Computed values

compound, space group, functional, bulk modulus [GPa]
CaCu5-type ThIr5, -, r2SCAN meta-GGA, 265
TaCrGaC, "P6_3mc, hexagonal", r2SCAN meta-GGA, 170
BiCrSbO6, "P4_2nm, tetragonal", r²SCAN+U, 183
LaCuZn, P-6m2, r2SCAN meta-GGA, 61
ordered Zr0.5Ti0.5W2, "F-43m, cubic", r2SCAN meta-GGA, 224
Sr2Ti6O11N2, "Cm, monoclinic", r2SCAN meta-GGA, 144
As2Te3O11, "P-1, triclinic", r²SCAN+rVV10, 38
PdPt4Sb2, "P4/mmm, tetragonal", r2SCAN meta-GGA, 180
Ca2ZrS4, "Pbam, orthorhombic", r2SCAN meta-GGA, 63
CoRh6Pt, C2/m, r2SCAN meta-GGA, 261
LaYS3, "Pnma, orthorhombic", r²SCAN+rVV10, 72
La3O3Se, "R-3, rhombohedral", r2SCAN meta-GGA, 84